| Compound | Space group | System | Method | Remark | γ_surf [J m-2] |
|---|---|---|---|---|---|
| orthorhombic Cd4HgSSe4 (100) | Imm2 | t_film = 4.3 Å | PET-OMat-S (machine-learned potential) | - | 0.20 |
| orthorhombic Fe3Ni2 (100) | Pmna | t_film = 8.0 Å | DFT (r2SCAN) | - | 2.33 |
| triclinic BaAgF5 (100) | P-1 | t_film = 8.3 Å | DFT-PBEsol | - | 0.33 |
| hexagonal Au2SnBi (11-20) | P-6m2 | t_film = 8.9 Å | BLYP | doubtful: it includes the strain energy of another functional's geometry | 0.24 |
| rhombohedral Ga2Al2NP3 (11-20) | R3m | t_film = 3.7 Å | hybrid DFT (HSE06) | - | 0.42 |
| orthorhombic Ca2ScO3 (001) | Immm | t_film = 9.9 Å | hybrid DFT (HSE06) | doubtful: it includes the strain energy of another functional's geometry | 0.49 |
| HfRhNiZn | I-4m2 | (100) surface, 10.1 Å film | MACE-MPA-0 (machine-learned potential) | - | 1.60 |
| InGa3Al2N6 | C2 | (100) surface, 14.4 Å film | DFT (LDA) | doubtful: it includes the strain energy of another functional's geometry | 2.22 |
| trigonal HgZn2Te3 (11-20) | P3m1 | t_film = 6.6 Å | PET-OMat-S (machine-learned potential) | - | 0.18 |
| β-MoB (100) | - | t_film = 7.8 Å | AM05 | doubtful: it includes the strain energy of another functional's geometry | 4.25 |
| orthorhombic Rb2NiS2 (100) | Immm | t_film = 10.3 Å | BLYP+U | doubtful: it includes the strain energy of another functional's geometry | 0.52 |
| Fr3OI | P63/mmc | (10-10) surface, 7.0 Å film | TM | doubtful: it includes the strain energy of another functional's geometry | 0.12 |